Calculated properties

Q: What does HSE12 give for the (11-20) surface of RuRh2Pd in R-3m (8.0 Å film) (remark: doubtful: it includes the strain energy of another functional's geometry)?
A: The surface formation energy is 2.38 J/m2.